crystal & case & functional & remark & result \\
\hline
bcc Mo Σ11 (332)[1-10] symmetric tilt grain boundary containing Cu & area per solute atom of 0.93 nm² & GGA-PBEsol & the same calculation in r2SCAN missed its lab check & ΔE_seg for the most stable segregation site, bulk Mo substitutional reference (negative = attractive) -0.96 eV \\
silicon at the coincidence-lattice interface of molybdenum (110) with the titanium-terminated (111) face of TiN & substituting on the most open Mo site, one solute atom per 0.98 nm², matched at 14:13 surface cells, rotated by 0.8°, TiN strained by 0.2% and -2.7% & r²SCAN & not checked against measurements; an idealized interface, with no sites tried inside the TiN & ΔE_seg (bulk Mo substitutional reference, negative = exothermic segregation) -0.30 eV \\